Computed values

[r2SCAN+rVV10] PuTlBr6 in R-3, #148: electron density of states mass = 24 m_e, effective density of conduction states at 300 K = 3e+21 per cm³, distance to the next conduction band of its spin = 0.05 eV, hole mass = 13 m_e, hole density of states mass = 16 m_e, effective density of valence states at 300 K = 1.6e+21 per cm³
[r²SCAN] Ca2Cl2S2O8 in C2/m, #12: electron density of states mass = 4.3 m_e, effective density of conduction states at 300 K = 2.2e+20 per cm³, distance to the next conduction band = 4.43 eV, hole mass = 3.7 m_e, hole density of states mass = 6.5 m_e, effective density of valence states at 300 K = 4.2e+20 per cm³
[r²SCAN] Cr2NiSe4 in C2/m, #12: electron density of states mass = 1.7 m_e, effective density of conduction states at 300 K = 5.4e+19 per cm³, distance to the next conduction band of its spin = 0.20 eV, hole mass = 0.82 m_e, hole density of states mass = 1.1 m_e, effective density of valence states at 300 K = 3e+19 per cm³
[r2SCAN+U] Al3CrO6 in Pc: electron density of states mass = 8.0 m_e, effective density of conduction states at 300 K = 5.6e+20 per cm³, distance to the next conduction band of its spin = 0.20 eV, hole mass = 6.8 m_e, hole density of states mass = 12 m_e, effective density of valence states at 300 K = 1.1e+21 per cm³
[r2SCAN+rVV10] Re2PdO8 in P-3, #147: electron density of states mass = 11 m_e, effective density of conduction states at 300 K = 8.5e+20 per cm³, distance to the next conduction band of its spin = 0.00 eV, distance to the conduction bottom of the other spin = 1.39 eV, hole mass = 3.6 m_e, hole density of states mass = 4.2 m_e
[r2SCAN+rVV10] Pb2RbCs2Cl7 in I4/mmm, #139: electron density of states mass = 0.96 m_e, effective density of conduction states at 300 K = 2.3e+19 per cm³, distance to the next conduction band = 0.00 eV, hole mass = 0.41 m_e, hole density of states mass = 0.86 m_e, effective density of valence states at 300 K = 2e+19 per cm³
[r²SCAN] RuRbCs2O4 in C2, #5: electron density of states mass = 6.8 m_e, effective density of conduction states at 300 K = 4.5e+20 per cm³, distance to the next conduction band of its spin = 0.02 eV, hole mass = 14 m_e, hole density of states mass = 13 m_e, effective density of valence states at 300 K = 1.2e+21 per cm³
[r²SCAN] PbHfAs2O8 in C2/m, #12: electron density of states mass = 0.75 m_e, effective density of conduction states at 300 K = 1.6e+19 per cm³, distance to the next conduction band = 0.78 eV, hole mass = 1.8 m_e, hole density of states mass = 3.0 m_e, effective density of valence states at 300 K = 1.3e+20 per cm³
[r2SCAN+U+rVV10] NaVCl4 in C2/c: electron density of states mass = 3.5 m_e, effective density of conduction states at 300 K = 1.6e+20 per cm³, distance to the next conduction band of its spin = 0.00 eV, distance to the conduction bottom of the other spin = 1.20 eV, hole mass = 3.0 m_e, hole density of states mass = 1.9 m_e
[r²SCAN] CuSr2F6 in Cmce, #64: electron density of states mass = 26 m_e, effective density of conduction states at 300 K = 3.2e+21 per cm³, distance to the next conduction band of its spin = 0.00 eV, distance to the conduction bottom of the other spin = 2.88 eV, hole density of states mass = 21 m_e, effective density of valence states at 300 K = 2.5e+21 per cm³
[r²SCAN] Zn6VO4(PO4)3 in P1: electron density of states mass = 9.9 m_e, effective density of conduction states at 300 K = 7.8e+20 per cm³, distance to the next conduction band = 0.06 eV, hole mass = 5.9 m_e, hole density of states mass = 7.0 m_e, effective density of valence states at 300 K = 4.7e+20 per cm³
[r²SCAN] Hg2SrRb3F9 in P-3m1, #164: electron density of states mass = 0.56 m_e, effective density of conduction states at 300 K = 1e+19 per cm³, distance to the next conduction band = 2.31 eV, hole mass = 2.0 m_e, hole density of states mass = 10 m_e, effective density of valence states at 300 K = 8e+20 per cm³
[r²SCAN] HgCd(SeCN)4 in I-4: electron density of states mass = 1.2 m_e, effective density of conduction states at 300 K = 3.4e+19 per cm³, distance to the next conduction band = 1.78 eV, hole mass = 7.1 m_e, hole density of states mass = 11 m_e, effective density of valence states at 300 K = 9.1e+20 per cm³
[r2SCAN+rVV10] Ba4N2HCl in R-3m: electron density of states mass = 1.6 m_e, effective density of conduction states at 300 K = 5.3e+19 per cm³, distance to the next conduction band = 0.24 eV, hole mass = 2.3 m_e, hole density of states mass = 5.8 m_e, effective density of valence states at 300 K = 3.5e+20 per cm³
[r2SCAN+rVV10] SnAlAgSe4 in I-4, #82: electron density of states mass = 0.21 m_e, effective density of conduction states at 300 K = 2.5e+18 per cm³, distance to the next conduction band = 1.68 eV, hole mass = 0.98 m_e, hole density of states mass = 1.9 m_e, effective density of valence states at 300 K = 6.6e+19 per cm³
[r²SCAN] SrSnB12 in Fm-3m: electron density of states mass = 0.66 m_e, effective density of conduction states at 300 K = 1.3e+19 per cm³, distance to the next conduction band = 1.17 eV, hole mass = 0.33 m_e, hole density of states mass = 1.2 m_e, effective density of valence states at 300 K = 3.2e+19 per cm³
[r2SCAN+rVV10] Fr2PoBr2Cl4 in I4/mmm: electron density of states mass = 1.6 m_e, effective density of conduction states at 300 K = 4.9e+19 per cm³, distance to the next conduction band = 0.75 eV, hole mass = 1.7 m_e, hole density of states mass = 2.1 m_e, effective density of valence states at 300 K = 7.7e+19 per cm³
[r2SCAN+U] BaFe3P3O12 in Imma, #74: electron density of states mass = 9.4 m_e, effective density of conduction states at 300 K = 7.3e+20 per cm³, distance to the next conduction band of its spin = 0.00 eV, distance to the conduction bottom of the other spin = 2.61 eV, hole density of states mass = 17 m_e, effective density of valence states at 300 K = 1.7e+21 per cm³
[r2SCAN+rVV10] ErGdO2Br2 in P4mm, #99: electron density of states mass = 23 m_e, effective density of conduction states at 300 K = 2.8e+21 per cm³, distance to the next conduction band of its spin = 0.00 eV, hole mass = 1.7 m_e, hole density of states mass = 1.8 m_e, effective density of valence states at 300 K = 6.2e+19 per cm³
[r²SCAN] InCdCsF6 in Imma, #74: electron density of states mass = 0.53 m_e, effective density of conduction states at 300 K = 9.7e+18 per cm³, distance to the next conduction band = 3.27 eV, hole mass = 2.2 m_e, hole density of states mass = 2.6 m_e, effective density of valence states at 300 K = 1e+20 per cm³
[r²SCAN] PdKCsH4 in I-4m2, #119: electron density of states mass = 1.3 m_e, effective density of conduction states at 300 K = 3.6e+19 per cm³, distance to the next conduction band = 1.06 eV, hole mass = 10 m_e, hole density of states mass = 17 m_e, effective density of valence states at 300 K = 1.8e+21 per cm³
[r2SCAN+U] K2HgUI6 in R3: electron density of states mass = 10 m_e, effective density of conduction states at 300 K = 8.5e+20 per cm³, distance to the next conduction band of its spin = 0.00 eV, distance to the conduction bottom of the other spin = 1.13 eV, hole mass = 1.4 m_e, hole density of states mass = 0.86 m_e
[r2SCAN+rVV10] ZnC4N2H4I2 in P21/m, #11: electron density of states mass = 4.0 m_e, effective density of conduction states at 300 K = 2e+20 per cm³, distance to the next conduction band = 0.20 eV, hole mass = 2.4 m_e, hole density of states mass = 6.0 m_e, effective density of valence states at 300 K = 3.6e+20 per cm³
[r²SCAN] W2YCsO8 in P-3m1, #164: electron density of states mass = 2.5 m_e, effective density of conduction states at 300 K = 9.7e+19 per cm³, distance to the next conduction band = 0.00 eV, hole mass = 4.4 m_e, hole density of states mass = 11 m_e, effective density of valence states at 300 K = 9.3e+20 per cm³
[r2SCAN+rVV10] thiourea (CH4N2S) in Pnma, #62: electron density of states mass = 2.8 m_e, effective density of conduction states at 300 K = 1.2e+20 per cm³, distance to the next conduction band = 0.00 eV, hole mass = 1.3 m_e, hole density of states mass = 4.0 m_e, effective density of valence states at 300 K = 2e+20 per cm³
[r²SCAN] PaBaKO4 in I4mm, #107: electron density of states mass = 32 m_e, effective density of conduction states at 300 K = 4.6e+21 per cm³, distance to the next conduction band = 0.25 eV, hole mass = 6.1 m_e, hole density of states mass = 7.6 m_e, effective density of valence states at 300 K = 5.2e+20 per cm³
[r2SCAN+rVV10] C24H26N4O14 in P-1, #2: electron density of states mass = 9.8 m_e, effective density of conduction states at 300 K = 7.6e+20 per cm³, distance to the next conduction band = 0.01 eV, hole density of states mass = 13 m_e, effective density of valence states at 300 K = 1.1e+21 per cm³, distance to the next valence band = 0.02 eV
[r²SCAN] InNa2F5 in Cmcm, #63: electron density of states mass = 0.66 m_e, effective density of conduction states at 300 K = 1.3e+19 per cm³, distance to the next conduction band = 0.84 eV, hole mass = 3.9 m_e, hole density of states mass = 17 m_e, effective density of valence states at 300 K = 1.7e+21 per cm³
[r2SCAN+rVV10] TmSm2Tl3Se6 in C2/m, #12: electron density of states mass = 3.7 m_e, effective density of conduction states at 300 K = 1.8e+20 per cm³, distance to the next conduction band = 0.17 eV, hole mass = 0.28 m_e, hole density of states mass = 0.30 m_e, effective density of valence states at 300 K = 4.1e+18 per cm³
[r2SCAN+rVV10] hafnium selenite in R3, #146: electron density of states mass = 5.5 m_e, effective density of conduction states at 300 K = 3.2e+20 per cm³, distance to the next conduction band = 0.31 eV, hole mass = 1.5 m_e, hole density of states mass = 1.5 m_e, effective density of valence states at 300 K = 4.5e+19 per cm³
[r2SCAN+rVV10] Sr3SbAs in P21/c, #14: electron density of states mass = 0.24 m_e, effective density of conduction states at 300 K = 3e+18 per cm³, distance to the next conduction band = 0.34 eV, hole mass = 1.6 m_e, hole density of states mass = 3.0 m_e, effective density of valence states at 300 K = 1.3e+20 per cm³
[r2SCAN+rVV10] C12H8Ag2N4 in C2/c: electron density of states mass = 6.7 m_e, effective density of conduction states at 300 K = 4.4e+20 per cm³, distance to the next conduction band = 0.00 eV, hole mass = 3.1 m_e, hole density of states mass = 2.8 m_e, effective density of valence states at 300 K = 1.2e+20 per cm³